Computed values

Ag2 K2 S4 Si1 in Fddd by r2SCAN → calculated direct band gap 2.71 eV
C13H12Cl2O6Zn in P-1 by HSE06 → calculated direct band gap 3.43 eV, calculated energy gap including spin-orbit interaction 3.38 eV